DFT results

* trigonal ZrSn2S5Se in P3m1: rVV10 a-axis length 3.749 Å, lattice parameter c 17.65 Å, crystal density 4.391 g/cm^3, average nearest-neighbor distance ⟨d_NN⟩ 2.627 Å
* tetragonal BaYF5 in P4/mmm, -2.25% biaxial strain in the (001) plane: DFT (r2SCAN) a-axis length 3.772 Å, lattice parameter c 6.759 Å, crystal density 5.547 g/cm^3, average nearest-neighbor distance ⟨d_NN⟩ 2.382 Å, min. F–1NN distance 2.268 Å, longest F bond length in the first coordination shell 2.837 Å